isolated slab with 8 metal-atom layers built from bulk ferroelectric Pca21 Hf0.5Zr0.5O2 in the (011) orientation, polar along c, Hf and Zr ordered in alternate layers, after adsorption of 1 H2O on each face of the 37 Å² cell by one-shot HSE06 on r²SCAN+rVV10 orbitals and geometries (remark: not checked against measurements; includes the effect of the field from its faces' net charge; it may have no barrier to the lower form; only metastable) => excess energy per surface area (mean of both faces, relative to the crystal and free H2O at 0 K) 0.865 J/m², energy relative to the bulk monoclinic (P21/c) phase and free H2O at 0 K 319.1 meV per cation
tetragonal TiAl3 (space group #139), interstitial oxygen atom, ground-state site, O source: H2O, by-product: H2 by PBEsol on rescaled r²SCAN geometries (remark: not checked against measurements) => solution energy (without zero-point energy) 0.32 eV, solution energy (with zero-point energy from r2SCAN) 0.09 eV
pseudomorphic Fe on Ir(100) by rev-vdW-DF2 (remark: the same calculation in r2SCAN+rVV10 missed its lab check on wetting) => energy per atom to add monolayer 1 from the unstrained bulk metal (negative if it wets) -0.14 eV, energy per atom to add monolayer 2 from the unstrained bulk metal 0.04 eV, energy per atom to add monolayer 3 from the unstrained bulk metal -0.01 eV, change in surface energy from the first monolayer, against the bulk metal -0.31 J/m², binding energy per atom of the first monolayer against free atoms (positive if bound) 5.18 eV, energy per atom to bury the first monolayer under the substrate's top layer -0.05 eV
4H-SiC(0001), with one OH on each top Si atom, O atom (bonded to O and Si of the surface) of reacted atomic O (turned into HO2 (with OH from the slab, on Si)), coverage 1.02 per nm² by r²SCAN ΔSCF on r²SCAN+rVV10 geometries (remark: not checked against measurements; an idealized termination; other products may be lower) => initial-state part of the O 1s shift (relative to O bonded to 2 H in gaseous H2O) 1.31 eV
tetragonal Zr2Al (space group #140), relaxed using the r2SCAN functional by LAK + Boltzmann transport with a constant relaxation time (remark: the same calculation in r2SCAN missed its lab check on Hall coefficients for a constant mean free path) => ordinary weak-field Hall coefficient at 295 K (negative if electron-like) (field along a) 0.961 ×10⁻¹⁰ m³/C, ordinary weak-field Hall coefficient at 295 K (negative if electron-like) (field along c) 3.52 ×10⁻¹⁰ m³/C, ordinary weak-field Hall coefficient at 295 K (negative if electron-like) (averaged over directions) 1.81 ×10⁻¹⁰ m³/C
diamond cubic Si, substitutional chlorine impurity by r²SCAN with HSE06 band edges => zero phonon line (hole capture at charge 0) 0.80 eV
clean Ru(0001), reaction [C3H7O]* + HfCl4 → Cl* + [C3H7O]HfCl3* at a full inhibitor layer of isopropanol (bound by iPrOH → C3H7O* + ½ H2; 3.8 per nm²), less one molecule per cell,, 1.57 nm² supercell by optB88-vdW//r²SCAN+rVV10 (remark: not checked against measurements) => reaction energy (from the separated reactants to the adsorbed products) -2.78 eV
Si2N2O (space group Cmc21), F on O's site next to O on N's site, charge -2, atom: O with 2 Si at 1.60 to 1.76 Å, 2.4 Å from the defect by PBEsol ΔSCF on r²SCAN geometries (remark: such values missed their lab check) => core-level O 1s binding-energy shift (relative to the perfect crystal) -2.52 eV
β-Si3N4 (space group #176), interstitial carbon atom, charge -1, Cs symmetry, atom: the defect's C, with 1 N and 3 Si as neighbours by PBEsol at r²SCAN's lattice => single-atom (Einstein) wavenumber (stiffest axis, with all other atoms held) 884 cm-1
missing O atom with H added, near the boundary of amorphous Al2O3 on amorphous InGa3Zn2O8, 4.9 Å from interface 1 on the amorphous InGa3Zn2O8 side by HSE06 (remark: one site in one model; shallow levels aren't counted; the passivant doesn't stay bonded at the defect; includes a wider rearrangement of the stack; its depth differs with its charge) => stable charge with the Fermi level at the VBM of amorphous InGa3Zn2O8 3 e, stable charge with the Fermi level at the CBM of amorphous InGa3Zn2O8 1 e
clean Pt(111), HfCl4 adsorbed on a full inhibitor layer of bis(dimethylamino)dimethylsilane (bound by SiMe2(NMe2)2 → SiC6H17N2* + ½ H2; 1.2 per nm²), less one molecule per cell,, 1.67 nm² supercell by r²SCAN+rVV10 (remark: not checked against measurements; a better pose may have been missed) => molecular adsorption energy (negative if bound) -2.48 eV
Pb2ZrTiO6 (space group R3m), interstitial N, in the growth that favours it most, with chemical potentials relative to the elements of -1.03 eV for N by r²SCAN with HSE06 band edges (remark: a lower state may be missing; the guest may have taken a host atom's site; not checked against measurements) => formation energy with Fermi level at valence band top (charge -3) 11.46 eV
elementary step Ti(NH2)I3* + H* → Ti(NH2)I2* + HI* on N/Ti-terminated TiN(100) by RPBE//rev-vdW-DF2 (remark: this method puts whole depositions too far uphill) => reaction energy (each species adsorbed separately) 1.66 eV
hexagonal La2O3 (space group #164), oxygen divacancy, charge -2, spin 1, on the O site with 6 La at a mean 2.73 Å and the O site with 4 La at a mean 2.39 Å, about Cs symmetry by r²SCAN on HSE06 geometries => net spin on all the La atoms 1.36 electrons, net spin on all the O atoms 0.64 electrons
the gas-phase reaction Ca(dmamp)2 → Ca(dmamp) + dmamp, dmamp: 1-dimethylamino-2-methyl-2-propoxo by r²SCAN-D4//PBE0-D3(BJ) (remark: not checked against measurements) => bond dissociation enthalpy at 298 K 412.2 kJ/mol
SiO2(101) surface (α-cristobalite) bearing 4.9 OH/nm² as single silanols, reaction O-Zr(C5H5)(NMe2)2* + O3 → O-Zr(C5H5)(NMe2)(NMeCH2-OOOH)* (oxidant's insertion; following O-H* + ZrCp(NMe2)3 → O-Zr(C5H5)(NMe2)2* + HNMe2; the grafted Zr is bonded to one O of the surface), 1.63 nm² surface cell by rev-vdW-DF2//r²SCAN+rVV10 (remark: not checked against measurements; a lower path may exist; an electron probably moves on adsorption; one determinant describes ozone poorly; the surface has already gained unpaired spins) => activation barrier (from the adsorbed state) 0.40 eV
p(2×1)-O/Mo(110) (0.5 ML, threefold hollow), O atom (bonded to Mo, and to 3 Mo of the surface) of intact adsorbed MoO2Cl2, areal coverage of 0.89 per square nanometer by PBEsol ΔSCF on r²SCAN+rVV10 geometries (remark: not checked against measurements; partly dissociated, with a bond stretched by over 18%) => core-level O 1s binding-energy shift (relative to O bonded to Mo in gaseous MoO2Cl2, after adding the adsorbate-free surface's work function) -2.29 eV
a-InGaZnO4 model prepared by cooling at 270 K/ps, In atom (neighbours O at 2.09, 2.11, 2.18, 2.20 and 2.31 Å; nearest metal Ga at 2.86 Å; 2.78 Å from the defect) at an O vacancy (charge +1; the missing O was bonded to 2 In, 1 Ga and 1 Zn; nearest metals In at 1.9 Å, Zn at 2.3 Å, In at 2.8 Å, Ga at 3.3 Å and Ga at 3.4 Å) by LAK on r²SCAN geometries (remark: not checked against measurements; a learned potential made the glass; it may ionize in a larger cell; the isotropic part lacks core polarization; this form is never the stable one in HSE06) => isotropic ¹¹⁵In hyperfine coupling 114 MHz, principal ¹¹⁵In hyperfine value (smallest in size) 113 MHz, principal ¹¹⁵In hyperfine value (middle in size) 114 MHz, principal ¹¹⁵In hyperfine value (largest in size) 116 MHz
B1 MgO, substitutional copper impurity at the magnesium site, N_defect = 1e20 cm^-3, charge state -1, free-carrier scattering omitted by r²SCAN + T-matrix and Boltzmann transport (remark: this method missed its lab check on dopants that give free carriers; the defect's scattering is probably a little low) => mean phonon-defect scattering rate from the force-constant change alone (2 THz) 0.28 ns⁻¹, mean phonon-defect scattering rate from the force-constant change alone (3 THz) 1.4 ns⁻¹, mean phonon-defect scattering rate from the force-constant change alone (4 THz) 7.3 ns⁻¹, mean phonon-defect scattering rate from the force-constant change alone (6 THz) 92 ns⁻¹, mean phonon-defect scattering rate from the force-constant change alone (8 THz) 72 ns⁻¹, mean phonon-defect scattering rate from the force-constant change alone (12 THz) 100 ns⁻¹
porous carbon-doped oxide (SiCOH) with a methyl-to-silicon ratio of 2:3 (Si27C18O45H54 supercell), one CO molecule, transition state at a single cell's bottleneck: centre to nearest atom of the empty glass 2.83 Å, shortest guest–glass separation C···H 2.77 Å by r²SCAN+rVV10 (remark: the glass is a bond-switching model; the top is approximate, as no saddle converged) => Bader charge of the molecule 0.00 e, bond length in the molecule 1.136 Å, largest displacement of an atom of the glass 0.13 Å, strain energy of the glass 0.00 eV
ligand redistribution WCl6(g) + Al(C2H5)3(g) → W(C2H5)Cl5(g) + Al(C2H5)2Cl(g) by ωB97M-V//ωB97X-D3(BJ) (remark: not checked against measurements) => reaction enthalpy at 298 K -90.2 kJ/mol, Gibbs energy of reaction at 100 °C and 1 bar -99.4 kJ/mol, Gibbs energy of reaction at 200 °C and 1 bar -102.4 kJ/mol, Gibbs energy of reaction at 300 °C and 1 bar -105.4 kJ/mol, Gibbs energy of reaction at 400 °C and 1 bar -108.5 kJ/mol
Ir(CO)2 adsorbed at the (011) face of IrSi with Si termination (axis convention b < a < c) by rev-vdW-DF2 => net Bader charge on the adsorbate -0.41 e, work function change on adsorption (one adsorbate per 1.57 nm²) 0.13 eV, highest harmonic wavenumber of the adsorbate 2015 cm-1
TaN (space group P-6m2), WC-type structure, in compression along [0001], other stresses relaxed by r2SCAN (remark: past the first instability in r2SCAN) => lowest phonon frequency (over a small supercell's wavevectors without the translations, negative if imaginary, at 22% compressive strain) -2.45 THz, lowest phonon frequency (over a small supercell's wavevectors without the translations, negative if imaginary, at 24% compressive strain) -10.81 THz
bare Ta(110), ordered monolayer of the carboxylic acid C5H10O2 (R-COOH → RCOO* + ½ H2, R = butyl) by rev-vdW-DF2 (remark: not checked against measurements; a small difference, which magnifies errors; at one density or more, a carboxylate has bent over, and binds through its carbon too) => reaction energy per added molecule (on going from 3.72 to 4.35 per nm², negative if favourable) -6.2 eV, reaction energy per added molecule (on going from 4.35 to 5.21 per nm², negative if favourable) -0.4 eV